First-principles data

Compound	Space group	Method	Result
Na2Fe(PO4)F	Pbcn	r²SCAN+U	electron density-of-states effective mass 1.8 m0; effective density of states in the conduction band at 300 K 5.8e+19 cm^-3; E(next same-spin CB) − E(lowest CB) 0.00 eV; energy separation to the opposite-spin conduction band minimum 0.15 eV; hole effective mass 20 m0; density of states effective mass of holes 10 m0
K$_3$Ga$_3$As$_4$	Pnna	r²SCAN+rVV10	electron density-of-states effective mass 0.15 m0; effective density of states in the conduction band at 300 K 1.4e+18 cm^-3; ΔE to next CB 0.20 eV; hole effective mass 0.82 m0; density of states effective mass of holes 1.4 m0; effective valence band density of states (300 K) 4.2e+19 cm^-3
Rb$_2$TlCrBr$_6$	P2$_1$/c	r²SCAN+U+rVV10	electron density-of-states effective mass 8.9 m0; effective density of states in the conduction band at 300 K 6.7e+20 cm^-3; E(next same-spin CB) − E(lowest CB) 0.00 eV; hole effective mass 2.5 m0; density of states effective mass of holes 5.2 m0; effective valence band density of states (300 K) 2.9e+20 cm^-3
RbLiErCl$_5$	C2/c	r²SCAN+rVV10	electron density-of-states effective mass 2.6 m0; effective density of states in the conduction band at 300 K 1.1e+20 cm^-3; ΔE to next CB 0.12 eV; hole effective mass 7.0 m0; density of states effective mass of holes 8.4 m0; effective valence band density of states (300 K) 6.1e+20 cm^-3
Ba$_6$ZnRu$_2$O$_{12}$	C2/m	DFT (r2SCAN)	electron density-of-states effective mass 17 m0; effective density of states in the conduction band at 300 K 1.8e+21 cm^-3; E(next same-spin CB) − E(lowest CB) 0.01 eV; hole effective mass 5.4 m0; density of states effective mass of holes 5.9 m0; effective valence band density of states (300 K) 3.6e+20 cm^-3
Ca$_3$GdSb$_3$	Cc	r²SCAN+rVV10	electron density-of-states effective mass 1.8 m0; effective density of states in the conduction band at 300 K 6e+19 cm^-3; E(next same-spin CB) − E(lowest CB) 0.02 eV; hole effective mass 0.31 m0; density of states effective mass of holes 0.34 m0; effective valence band density of states (300 K) 5e+18 cm^-3
Na3Mg2TaO6	C2/m	DFT (r2SCAN)	electron density-of-states effective mass 3.1 m0; effective density of states in the conduction band at 300 K 1.4e+20 cm^-3; ΔE to next CB 0.18 eV; hole effective mass 2.6 m0; density of states effective mass of holes 4.9 m0; effective valence band density of states (300 K) 2.8e+20 cm^-3
Ca2LaBiO6	R-3	DFT (r2SCAN)	electron density-of-states effective mass 2.3 m0; effective density of states in the conduction band at 300 K 8.8e+19 cm^-3; ΔE to next CB 2.41 eV; hole effective mass 4.5 m0; density of states effective mass of holes 13 m0; effective valence band density of states (300 K) 1.1e+21 cm^-3
LaTiNbO$_6$	C2	DFT (r2SCAN)	electron density-of-states effective mass 7.7 m0; effective density of states in the conduction band at 300 K 5.3e+20 cm^-3; ΔE to next CB 0.00 eV; hole effective mass 4.4 m0; density of states effective mass of holes 5.5 m0; effective valence band density of states (300 K) 3.2e+20 cm^-3
strontium hexafluorogermanate (SrGeF$_6$)	Fm$\bar{3}$m	DFT (r2SCAN)	electron density-of-states effective mass 0.64 m0; effective density of states in the conduction band at 300 K 1.3e+19 cm^-3; ΔE to next CB 3.01 eV; hole effective mass 8.8 m0; density of states effective mass of holes 28 m0; effective valence band density of states (300 K) 3.7e+21 cm^-3
Pt2ZrO6	P-31m	DFT (r2SCAN)	electron density-of-states effective mass 2.2 m0; effective density of states in the conduction band at 300 K 8.5e+19 cm^-3; ΔE to next CB 0.00 eV; hole effective mass 3.6 m0; density of states effective mass of holes 12 m0; effective valence band density of states (300 K) 1.1e+21 cm^-3
KNa2BN2	I4/mmm	DFT (r2SCAN)	electron density-of-states effective mass 0.45 m0; effective density of states in the conduction band at 300 K 7.5e+18 cm^-3; ΔE to next CB 2.30 eV; hole effective mass 2.7 m0; density of states effective mass of holes 9.0 m0; effective valence band density of states (300 K) 6.7e+20 cm^-3
LaTeF	P4/nmm	DFT (r2SCAN)	electron density-of-states effective mass 0.54 m0; effective density of states in the conduction band at 300 K 9.9e+18 cm^-3; ΔE to next CB 0.65 eV; hole effective mass 0.55 m0; density of states effective mass of holes 1.3 m0; effective valence band density of states (300 K) 3.9e+19 cm^-3
TlAg$_2$ICl$_2$	P2$_1$/m	r²SCAN+rVV10	electron density-of-states effective mass 0.60 m0; effective density of states in the conduction band at 300 K 1.2e+19 cm^-3; ΔE to next CB 1.16 eV; hole effective mass 2.6 m0; density of states effective mass of holes 3.3 m0; effective valence band density of states (300 K) 1.5e+20 cm^-3
Nd$_4$O$_4$Se$_3$	Amm2	DFT (r2SCAN)	electron density-of-states effective mass 0.73 m0; effective density of states in the conduction band at 300 K 1.6e+19 cm^-3; ΔE to next CB 1.33 eV; hole effective mass 0.66 m0; density of states effective mass of holes 1.3 m0; effective valence band density of states (300 K) 3.7e+19 cm^-3
KBeGaCl$_4$	P2$_1$/m	r²SCAN+rVV10	electron density-of-states effective mass 1.7 m0; effective density of states in the conduction band at 300 K 5.7e+19 cm^-3; ΔE to next CB 0.17 eV; hole effective mass 2.2 m0; density of states effective mass of holes 5.5 m0; effective valence band density of states (300 K) 3.3e+20 cm^-3
HSCl7	P-1	r²SCAN+rVV10	electron density-of-states effective mass 1.3 m0; effective density of states in the conduction band at 300 K 3.8e+19 cm^-3; ΔE to next CB 0.04 eV; hole effective mass 4.9 m0; density of states effective mass of holes 7.4 m0; effective valence band density of states (300 K) 5.1e+20 cm^-3
AgBeF$_3$	C2/c	DFT (r2SCAN)	electron density-of-states effective mass 0.65 m0; effective density of states in the conduction band at 300 K 1.3e+19 cm^-3; ΔE to next CB 1.83 eV; hole effective mass 14 m0; density of states effective mass of holes 15 m0; effective valence band density of states (300 K) 1.5e+21 cm^-3
copper dibromide (CuBr$_2$)	C2/m	r²SCAN+rVV10	electron density-of-states effective mass 3.7 m0; effective density of states in the conduction band at 300 K 1.8e+20 cm^-3; E(next same-spin CB) − E(lowest CB) 0.01 eV; hole effective mass 1.0 m0; density of states effective mass of holes 3.1 m0; effective valence band density of states (300 K) 1.4e+20 cm^-3
C$_{15}$H$_7$NO$_3$	P2$_1$	r²SCAN+rVV10	electron density-of-states effective mass 4.5 m0; effective density of states in the conduction band at 300 K 2.4e+20 cm^-3; ΔE to next CB 0.00 eV; hole effective mass 6.3 m0; density of states effective mass of holes 9.6 m0; effective valence band density of states (300 K) 7.4e+20 cm^-3
Ba2OBr2	Ibam	r²SCAN+rVV10	electron density-of-states effective mass 0.59 m0; effective density of states in the conduction band at 300 K 1.1e+19 cm^-3; ΔE to next CB 0.85 eV; hole effective mass 3.6 m0; density of states effective mass of holes 6.4 m0; effective valence band density of states (300 K) 4e+20 cm^-3
strontium dodecaaluminate (SrAl$_{12}$O$_{19}$)	P6$_3$mc	DFT (r2SCAN)	electron density-of-states effective mass 0.45 m0; effective density of states in the conduction band at 300 K 7.7e+18 cm^-3; ΔE to next CB 0.07 eV; hole effective mass 1.8 m0; density of states effective mass of holes 2.6 m0; effective valence band density of states (300 K) 1.1e+20 cm^-3
Li$_2$CaTiO$_4$	I$\bar{4}$2m	DFT (r2SCAN)	electron density-of-states effective mass 7.5 m0; effective density of states in the conduction band at 300 K 5.1e+20 cm^-3; ΔE to next CB 0.34 eV; hole effective mass 3.8 m0; density of states effective mass of holes 4.0 m0; effective valence band density of states (300 K) 2e+20 cm^-3
Ra$_2$MnUO$_6$	Fm$\bar{3}$m	r²SCAN+U	electron density-of-states effective mass 22 m0; effective density of states in the conduction band at 300 K 2.7e+21 cm^-3; E(next same-spin CB) − E(lowest CB) 0.72 eV; energy separation to the opposite-spin conduction band minimum 0.18 eV; hole effective mass 2.4 m0; density of states effective mass of holes 9.1 m0
CsLaFeZr6Cl18	P-31c	r²SCAN+rVV10	electron density-of-states effective mass 8.0 m0; effective density of states in the conduction band at 300 K 5.7e+20 cm^-3; ΔE to next CB 0.00 eV; hole effective mass 46 m0; density of states effective mass of holes 19 m0; effective valence band density of states (300 K) 2.1e+21 cm^-3
ordered Cs$_{0.2}$K$_{0.8}$I	Immm	r²SCAN+rVV10	electron density-of-states effective mass 0.35 m0; effective density of states in the conduction band at 300 K 5.1e+18 cm^-3; ΔE to next CB 0.63 eV; hole effective mass 2.7 m0; density of states effective mass of holes 3.7 m0; effective valence band density of states (300 K) 1.8e+20 cm^-3
Cs2Bi2PuS6	C2/m	r²SCAN+rVV10	electron density-of-states effective mass 11 m0; effective density of states in the conduction band at 300 K 8.9e+20 cm^-3; E(next same-spin CB) − E(lowest CB) 0.16 eV; hole effective mass 1.1 m0; density of states effective mass of holes 1.2 m0; effective valence band density of states (300 K) 3.3e+19 cm^-3
Ba$_2$(Se$_2$O$_5$)(SeO$_3$)	P$\bar{1}$	DFT (r2SCAN)	electron density-of-states effective mass 6.3 m0; effective density of states in the conduction band at 300 K 4e+20 cm^-3; ΔE to next CB 0.49 eV; hole effective mass 9.7 m0; density of states effective mass of holes 9.7 m0; effective valence band density of states (300 K) 7.6e+20 cm^-3
ordered Hf$_{0.875}$Ti$_{0.125}$O$_2$	P1	DFT (r2SCAN)	electron density-of-states effective mass 18 m0; effective density of states in the conduction band at 300 K 1.9e+21 cm^-3; ΔE to next CB 0.03 eV; hole effective mass 2.2 m0; density of states effective mass of holes 2.6 m0; effective valence band density of states (300 K) 1.1e+20 cm^-3
RbBiSe$_2$	R$\bar{3}$m	r²SCAN+rVV10	electron density-of-states effective mass 0.30 m0; effective density of states in the conduction band at 300 K 4.1e+18 cm^-3; ΔE to next CB 1.30 eV; hole effective mass 1.3 m0; density of states effective mass of holes 11 m0; effective valence band density of states (300 K) 8.6e+20 cm^-3
CeTi$_2$O$_6$	C2/c	DFT (r2SCAN)	electron density-of-states effective mass 35 m0; effective density of states in the conduction band at 300 K 5.3e+21 cm^-3; ΔE to next CB 0.00 eV; hole effective mass 3.7 m0; density of states effective mass of holes 5.8 m0; effective valence band density of states (300 K) 3.5e+20 cm^-3
V$_2$O$_3$F	Cmcm	r²SCAN+U	electron density-of-states effective mass 1.6 m0; effective density of states in the conduction band at 300 K 5.3e+19 cm^-3; E(next same-spin CB) − E(lowest CB) 0.11 eV; energy separation to the opposite-spin conduction band minimum 1.22 eV; hole effective mass 2.5 m0; density of states effective mass of holes 1.7 m0